Calculations on a neutral missing Si atom (site 1 of 3) in ordered Hf0.25Ti0.25Zr0.5SiO4 (C2, no. 5) (supercell size: 24 atoms) with PW91 yield a net spin moment of the cell of 4 μB and a largest spin moment on one atom of 0.675 μB.
With BLYP, we obtain for a neutral Li-on-Ti antisite defect in Li2TiSiO5 (P4/nmm, no. 129) (supercell size: 36 atoms) a net spin moment of the cell of 3 μB and a largest spin moment on one atom of 1.233 μB.
Calculations on a Sr-for-K substitution in KCrS2 (R-3m, no. 166) (1 out of 7) with r2SCAN meta-GGA yield a net spin moment of the cell of 22 μB and a largest spin moment on one atom of 3.223 μB.
With WC, we obtain for a Cd-for-Na substitution in antifluorite Na2Se (1 out of 32) (remark: doubtful: a missing or small moment may come from starting with too little spin, or none) a net spin moment of the cell of 0.000 μB and a largest spin moment on one atom of 0.000 μB.
With LDA+U, we obtain for a neutral missing Mn atom in MnAl2O4 spinel (Fd-3m, no. 227) (supercell size: 28 atoms) a net spin moment of the cell of 4.941 μB and a largest spin moment on one atom of 4.329 μB.
With GGA-PBEsol, we obtain for a neutral missing S atom in O3-type NaCrS2 (supercell size: 28 atoms) a net spin moment of the cell of 21 μB and a largest spin moment on one atom of 2.755 μB.
Calculations on Al substituting for Ge (site 2 of 2) in HfZrGe2O8 (I-4) (1 in 4) with WC yield a net spin moment of the cell of 1 μB and a largest spin moment on one atom of 0.127 μB.
Calculations on a neutral missing Na atom in O3-type NaCoO2 (supercell size: 28 atoms) with GGA-PBEsol yield a net spin moment of the cell of 1 μB and a largest spin moment on one atom of 0.119 μB.
With GGA-PBE, we obtain for a neutral Li vacancy (next to 6 Li, 3 N and 1 O) in Li16Nb2N8O (R-3) (27-atom cell) (remark: doubtful) a net spin moment of the cell of 1 μB.
With r2SCAN+rVV10, we obtain for a Pb-for-In substitution (site 1 of 3) in In7PAs6 (R3, no. 146) (1 out of 14) (remark: doubtful) a net spin moment of the cell of 0.358 μB and a largest spin moment on one atom of 0.042 μB.
With GGA-PBEsol, we obtain for neutral interstitial Al in ordered Sc0.5Al0.5N (P3m1, no. 156) (supercell size: 36 atoms) (remark: doubtful) a net spin moment of the cell of 1 μB.
With GGA-PBEsol, we obtain for a neutral Cl vacancy (12-fold site) in orthorhombic BaCl2 (Pnma) (24-atom cell) a net spin moment of the cell of 1 μB and a largest spin moment on one atom of 0.038 μB.
With HSE06 hybrid DFT, we obtain for a La-for-Ba substitution in NaCl-type BaS (25% La-doped) (remark: doubtful) a net spin moment of the cell of 0.250 μB and a largest spin moment on one atom of 0.081 μB.
With HSE06 hybrid DFT, we obtain for Al substituting for Cd in Ni2CdO4 (I41/a) (1 in 4) a net spin moment of the cell of 9 μB and a largest spin moment on one atom of 1.170 μB.
With GGA-PBE, we obtain for a neutral missing Zn atom in Mg2ZnO3 (P-3m1, no. 164) (supercell size: 24 atoms) a net spin moment of the cell of 2 μB and a largest spin moment on one atom of 0.200 μB.
Calculations on a N-for-O substitution in 2H-AgGaO2 (25% N-doped) with rSCAN yield a net spin moment of the cell of 1 μB and a largest spin moment on one atom of 0.312 μB.
Calculations on a neutral Os-on-S antisite in pyrite-type OsS2 (Pa-3) (24-atom cell) with DFT-LDA yield a net spin moment of the cell of 0.002 μB and a largest spin moment on one atom of 0.000 μB.
Calculations on a Cd-for-Li substitution in LiSrTiH6 (F-43m, no. 216) (1 out of 4) with r2SCAN+rVV10 yield a net spin moment of the cell of 5 μB and a largest spin moment on one atom of 0.694 μB.
With GGA-PBEsol, we obtain for a Se-for-Cl substitution in Sr2CrO4Cl (Pbcm, no. 57) (1 out of 4) a net spin moment of the cell of 3 μB and a largest spin moment on one atom of 0.574 μB.
With r2SCAN meta-GGA, we obtain for a Hg-for-Na substitution in Na2Be2O3 (P21/c, no. 14) (1 out of 8) a net spin moment of the cell of 1 μB and a largest spin moment on one atom of 0.164 μB.
With DFT-LDA, we obtain for a Pb-for-In substitution (next to 1 As and 3 P) in ordered In0.6Al0.4P0.4As0.6 (Cm, no. 8) (1 out of 9) (remark: doubtful) a net spin moment of the cell of 0.332 μB and a largest spin moment on one atom of 0.035 μB.
Calculations on Sb substituting for Sn in CdSnF6 (R-3) (1 in 4) with PBEsol+D3 yield a net spin moment of the cell of 0.926 μB and a largest spin moment on one atom of 0.266 μB.
With GGA-PBE, we obtain for a neutral missing Ba atom in Ba2SnTiO6 (Fm-3m, no. 225) (supercell size: 30 atoms) (remark: doubtful: the moment doesn't fit the electron count, so bands are partly filled on this k-mesh) a net spin moment of the cell of 1.048 μB and a largest spin moment on one atom of 0.062 μB.
Calculations on an O-for-N substitution (next to 6 In) in ScInAlN3 (P-3m1, no. 164) (1 out of 24) with r2SCAN meta-GGA (remark: doubtful) yield a net spin moment of the cell of 0.054 μB and a largest spin moment on one atom of 0.005 μB.
Calculations on a Se-for-Cl substitution (site 2 of 2) in ordered Cs0.5Rb0.5O3Cl (R3m, no. 160) (1 out of 6) with DFT-LDA yield a net spin moment of the cell of 1 μB and a largest spin moment on one atom of 0.193 μB.
With r2SCAN meta-GGA, we obtain for a neutral missing F atom (site 1 of 3) in InBF4 (Pnma, no. 62) (supercell size: 24 atoms) a net spin moment of the cell of 0.998 μB and a largest spin moment on one atom of 0.219 μB.
Calculations on a Bi-for-Se substitution in WVS3Se (P3m1, no. 156) (1 out of 4) with HSE06 hybrid DFT (remark: doubtful) yield a net spin moment of the cell of 2.898 μB.
Calculations on a neutral missing As atom (site 4 of 4) in ordered GaP0.2As0.8 (Cm, no. 8) (supercell size: 30 atoms) with PBE+D3(BJ) (remark: doubtful) yield a net spin moment of the cell of 0.000 μB and a largest spin moment on one atom of 0.000 μB.
Calculations on a neutral Na vacancy in Na2MoO4 (Fd-3m) (28-atom cell) with GGA-PBEsol yield a net spin moment of the cell of 0.999 μB and a largest spin moment on one atom of 0.093 μB.
Calculations on a Cd-for-In substitution in rhombohedral In2O3 (1 out of 12) with GGA-PBEsol yield a net spin moment of the cell of 1 μB and a largest spin moment on one atom of 0.097 μB.
Calculations on a K-for-Cs substitution in Cs2MnTe2 (C2/c, no. 15) (1 out of 12) with GGA-PBE yield a net spin moment of the cell of 0.000 μB and a largest spin moment on one atom of 4.110 μB.
Calculations on a C-for-N substitution (site 3 of 6) in Ga2AlN3 (Cm, no. 8) (1 out of 18) with GGA-PBE (remark: doubtful: the moment doesn't fit the electron count, so bands are partly filled on this k-mesh) yield a net spin moment of the cell of 0.551 μB and a largest spin moment on one atom of 0.117 μB.